DFT results

BiAuO2 [C2/c]; r2SCAN+D4; total magnetic moment per atom: 0.00 μ_B/atom